First-principles data

r2SCAN+rVV10 run on dangling bond on twofold Al-coordinated O with H added near the interface between amorphous Al2O3 and a MoS2 monolayer, 1.3 angstroms inside the Al2O3 (amorphous) from interface 1 (remark: one site in one model; the defect moves or rebonds away from this site; includes a wider rearrangement of the stack; its depth differs with its charge; a lower structure may be missing; not checked against measurements) finished: binding energy (positive if bound) relative to interstitial H 6.5 Å into the amorphous Al2O3 (Fermi level at the VBM of monolayer MoS2) = 0.58 eV